First-principles data

* monoclinic ordered Si0.5Ge0.375Sn0.125 (Cm, no. 8), -1% biaxial strain in the (001) plane: PET-OMAD-S (machine-learned potential) (remark: without LO-TO splitting) highest zone-center phonon frequency 484 cm-1
* K2CoF2Br2 (C2/m), -1% biaxial strain in the (001) plane: HSE06 (remark: without LO-TO splitting) highest zone-center phonon frequency 472 cm-1
* orthorhombic N2 O1 Ta1 Y1 (Pmc21, no. 26): r2SCAN (remark: without LO-TO splitting) highest zone-center phonon frequency 932 cm-1
* cubic Hf1 Ir1 Li1 Si1 (F-43m, no. 216): PET-MAD-S 1.6+D3(BJ) (machine-learned potential) (remark: without LO-TO splitting) highest zone-center phonon frequency 400 cm-1
* orthorhombic Ag1 Mo3 (Immm, no. 71): PBEsol (remark: without LO-TO splitting) highest zone-center phonon frequency 252 cm-1
* triclinic Cl1 Cs1 H1 O1 Rb1 (P1, no. 1): HSE06 (remark: doubtful: the cell may not be fully relaxed; without LO-TO splitting) highest zone-center phonon frequency 3846 cm-1
* rhombohedral Mo6 Nb1 (R-3m, no. 166): PBEsol (remark: without LO-TO splitting) highest zone-center phonon frequency 245 cm-1
* Ti4Cu (I4/mmm): PBEsol (remark: without LO-TO splitting) highest zone-center phonon frequency 258 cm-1
* TiCoSi (P4/nmm), at 15 GPa: SevenNet-l3i5 (machine-learned potential) (remark: without LO-TO splitting) highest zone-center phonon frequency 437 cm-1
* cubic Al1 Mg2 O6 Ta1 (Fm-3m, no. 225): SevenNet-0 (machine-learned potential) (remark: without LO-TO splitting) highest zone-center phonon frequency 992 cm-1
* D022 VPd3 (I4/mmm), +4.5% shear strain between [100] and [001]: MEAM (force field) (remark: without LO-TO splitting) highest zone-center phonon frequency 285 cm-1
* AlAsSiSe (P3m1), -1% uniaxial strain along [11-20]: PET-MAD-S 1.6+D3(BJ) (machine-learned potential) (remark: without LO-TO splitting) highest zone-center phonon frequency 494 cm-1